Calculated properties

According to PBE0-D3(BJ)/SMD//B3LYP-D4, the aqueous-phase attack of the NH2O⁻ ion that cleaves the Si–N bond of Si(NH2)3-N(SiH3)2 (a cluster representing silicon nitride) (3 additional explicit water molecules, 1 M etchant, associative mechanism) (remark: this method missed its lab check) has a ΔGPC relative to isolated reactants (T = 25 °C) of -7.7 kJ mol⁻¹.
According to LC-ωPBE-D3(BJ)/SMD//B3LYP-D4, the aqueous cleavage of the Si-O bond of SiH2(OSiH3)-OSiH3 (a cluster model of hydrogen silsesquioxane) by H3PO4 (3 further explicit waters, etchant at 1 mol/L, associative path) (remark: this method missed its lab check) has a ΔGPC relative to isolated reactants (T = 25 °C) of 27.6 kJ mol⁻¹.
At the r2SCAN-D4/SMD//B3LYP-D4 level, the aqueous oxidation of the Al-As bond of Al(OH)2(H2O)-AsH2 (a cluster model of AlAs) by H2O2 (3 further explicit waters, etchant at 1 mol/L, multistep oxidation) (remark: this method missed its lab check; includes the metal's uptake of water; the metal may hold too few waters) shows a ΔGPC relative to isolated reactants (T = 25 °C) of -396.7 kJ mol⁻¹.
At the LC-ωPBE-D3(BJ)/SMD//B3LYP-D4 level, the aqueous cleavage of the Ti-O bond of Ti(OH)3-OTi(OH)3 (a cluster model of TiO2) by HF (no further explicit waters, etchant at 1 mol/L, a path on which the metal first binds the new group) (remark: this method missed its lab check; includes the metal's uptake of water; the metal may hold too few waters; forms with a further bridge, which can be much lower, were left out) shows a ΔGPC relative to isolated reactants (T = 25 °C) of -16.0 kJ mol⁻¹.